scalar-relativistic MP2 predicts that the S + Zr system (two neutral atoms in free space) (lowest electronic state found, relative to the separated-atom limit) (remark: not checked against measurements) has a V(r = 1.3 Å) of 30.25 eV, a V(r = 1.4 Å) of 17.91 eV, a V(r = 1.5 Å) of 9.083 eV, a V(r = 1.6 Å) of 3.184 eV, a V(r = 1.8 Å) of -3.276 eV and a V(r = 2 Å) of -5.650 eV.